Task: estimate the ωB97M-V//ωB97X-D3(BJ) result for the electron-induced dipolar dissociation of gaseous TiCl(NH<sub>3</sub>) into Cl⁻ and Ti(NH<sub>3</sub>)⁺ (remark: not checked against measurements; a ground state's spin is unsure).
Answer: thermochemical threshold at 0 K 6.42 eV

Task: estimate the PBE0-D3(BJ)//ωB97X-D3(BJ) result for gaseous Ir(CO)(NH3) (name: ammine(carbonyl)iridium) (remark: not checked against measurements).
Answer: vertical ionization energy 7.49 eV and IE_ad 7.46 eV

Q: What does LAK on r2SCAN geometries give for an In atom (neighbours O at 2.09, 2.09 and 2.28 Å; nearest metal Ga at 3.04 Å; 2.22 Å from the defect) with the most spin in its sphere at an O vacancy holding one H (charge 0; as H on metal; the missing O was bonded to 2 In and 1 Ga; nearest metals Ga at 1.8 Å, In at 2.2 Å, In at 2.3 Å, Ga at 3.0 Å and Ga at 3.4 Å) in amorphous In-Ga-O with In:Ga = 1:2 (remark: not checked against measurements; a learned potential made the glass; the isotropic part lacks core polarization; this form is never the stable one in HSE06)?
A: The Fermi contact term for ¹¹⁵In is 7875 MHz, the principal value of A(¹¹⁵In) with the smallest magnitude is 7772 MHz, the ¹¹⁵In A-tensor principal value (middle by absolute value) is 7776 MHz and the strongest principal hyperfine coupling to the indium-115 nucleus is 8078 MHz.

Task: estimate the ωB97M-V//ωB97X-D3(BJ) result for gaseous AlCl2(dmp) (name: dichloro(3-dimethylaminopropyl)aluminium).
Answer: energy change of the cation on relaxation from the neutral geometry -1.07 eV

Task: estimate the transition-state theory on optB88-vdW//r2SCAN+rVV10 result for the reaction O-H* + Hf(NEtMe)4 → O-Hf(NEtMe)3* + HNEtMe (Hf(NEtMe)4 = tetrakis(ethylmethylamido)hafnium) on amorphous Si<sub>2</sub>N<sub>2</sub>O surface terminated with 1.7 NH<sub>2</sub>, 3.4 OH and 3.4 NH groups per nm² (1.18 nm² cell, gas at 10 Pa) (remark: r2SCAN+rVV10 missed its lab check on sticking probabilities; an upper limit; its edge-sharing tetrahedra may be unusually reactive; no saddle was found; one patch of a glass that a learned potential made; the slab has a lower form).
Answer: log10 of the reactive sticking probability at 250 °C 0.0

Q: What does ωB97M-V//ωB97X-D3(BJ) give for the reaction Ru(C<sub>2</sub>H<sub>4</sub>)(CO)<sub>3</sub>(g) + e⁻ → Ru(C<sub>2</sub>H<sub>4</sub>)(CO)<sub>2</sub>(g) + CO⁺(g) + 2e⁻ (remark: not checked against measurements)?
A: The thermochemical threshold at 0 K is 15.68 eV.

Q: What does RPBE//rev-vdW-DF2 give for the reaction Pt(Cp)* + H* → Pt* + CpH* on Si-terminated PtSi(011) (axes b < a < c) (remark: only an estimate, as no saddle converged)?
A: The ΔE‡ from the separately adsorbed reactants is 1.40 eV.

Q: What does optB88-vdW//rev-vdW-DF2 give for the reaction Rh(EtCp)* + O* → Rh* + cyclo[C(CH2CH3)(O)CHCHCHCH]* on Rh(211) (remark: the same calculation in rev-vdW-DF2 missed its lab check; the saddle is only one stage's, and another may be higher; DFT didn't follow the whole path)?
A: The ΔE‡ from the separately adsorbed reactants is 2.14 eV.